Calculated properties

* Ta2TiCr3P3 (space group Amm2): r2SCAN average volume per atom 13.0 Å3/atom
* Mg2Rh (space group P-62m): PBEsol average volume per atom 16.6 Å3/atom
* Sc3Rh4Zn (space group R-3m): r2SCAN average volume per atom 15.6 Å3/atom
* Sr3Al2Ge4 (space group C2/m): PBEsol average volume per atom 23.9 Å3/atom